First-principles data

Crystal & Symmetry & System & Functional & Remark & Result & measured \\
\hline
trigonal NiPtTe$_{2}$ & #164 & - & optB88-vdW & - & density of states within about 0.2 eV of the Fermi level 0.660 states/eV per atom & - \\
PdSe2 & Pa-3 & (010) surface, 6.3 Å film & PBE & - & surface energy 0.2 J/m² & - \\
monoclinic In$_{2}$PSb & #8 & - & PBE+D3(BJ) & doubtful: it includes the strain energy of another functional's geometry & formation energy -0.1 eV per atom & - \\
α-cristobalite GeO$_{2}$ & #92 & bismuth-for-germanium substitution, sublattice concentration 1/8 & r2SCAN & - & net spin moment of the cell 1 μB; largest spin moment on one atom 0.270 μB & - \\
(101)-oriented tetragonal Fe$_{2}$B surface & - & 8.0 Å thick layer & r2SCAN+rVV10 & - & density of states within about 0.2 eV of the Fermi level 0.434 states/eV per atom; spin polarisation near the Fermi level -33.51 %; largest spin moment on one atom 2.795 μB & - \\
Zn2STe & P3m1 & - & HSE06@PBE & - & calculated widest gap near the Fermi level 1.088 eV; calculated gap between filled and empty levels 1.088 eV & ZnS0.5Te0.5 (alloy): band gap = 2.36 eV \\
(10$\bar{1}$0)-oriented rhombohedral YLaO$_{3}$ surface & #155 & 3.5 Å thick layer & HSE06@PBE & - & calculated band gap 4.6 eV & - \\
wurtzite ZnSe & P63mc & (10-10) surface, 3.5 Å film & PET-OMat-S (machine-learned potential) & - & surface energy 0.2 J/m² & ZnSe (F-43m): surface energy = 0.6 J/m² ((110) face, fracture energy, fracture experiments) \\
monoclinic Sn$_{2}$Ge$_{3}$Se$_{3}$Te$_{2}$ & #8 & - & PBEsol & - & lattice constant a 7.147 Å; lattice constant b 4.126 Å; lattice constant c 17.38 Å & - \\
monoclinic Pt$_{2}$Sn$_{2}$S$_{3}$Se$_{5}$ & #6 & 2D sheet, 2-layer slab & rev-vdW-DF2 & - & calculated smallest direct gap 1.120 eV & - \\
tetragonal Al$_{4}$CuAu & #97 & neutral aluminum on the copper site, calculated in a cell of 24 atoms & PBEsol & - & density of states within about 0.4 eV of the Fermi level 0.295 states/eV per atom & - \\
monoclinic SiSn & #8 & - & PBEsol & doubtful & density of states within about 0.2 eV of the Fermi level 0.073 states/eV per atom & - \\